Task: estimate the HSE03 result for Mg₂ZnO₃ (No. 139).
Answer: calculated band gap Eg 4.01 eV

Task: estimate the BLYP result for ScTiPt₄Al₂ (No. 123) (on the lattice of ScTiNi4Al2).
Answer: density of states within about 0.2 eV of the Fermi energy 0.572 states/eV per atom